Co incorporated on the Si sublattice where Si-terminated CoSi2(111) meets Ta-terminated WC-type TaN(0001) in a coincidence lattice, substituting for Si 3.0 Å from the interface plane, one antisite atom per 0.86 nm², matched at 7:12 surface cells, rotated by 10.9°, TaN strained by -2.2% and -2.2%
functional: r2SCAN meta-GGA
remark: not checked against measurements; an idealized interface, with no sites tried inside the TaN; the antisite atom relaxes over 1 Å off that site
solute segregation energy, referenced to a substitutional site in bulk CoSi2 (negative values favour segregation): 0.02 eV

substitutional S on Si sites at the Σ11 (113)[1-10] symmetric tilt grain boundary of fluorite-type CoSi2, substitutional at the most open Si site, one solute per 0.94 nm²
functional: r2SCAN meta-GGA
remark: not checked against measurements
solute segregation energy, referenced to a substitutional site in bulk CoSi2 (negative values favour segregation): -0.14 eV